According to HSE, the (001) surface of Ru₂Rh₃Pt₄ [C2/m] (11.6 Å film) (remark: doubtful: it includes the strain energy of another functional's geometry) has a surface energy per unit area of 2.07 J/m².
At the r2SCAN+SOC level, Al substituting for Si (6-fold site) in SrAu₃Si₂ [P-1] (1 in 8) (remark: doubtful: it includes the strain energy of another functional's geometry) shows a substitutional energy of -0.68 eV.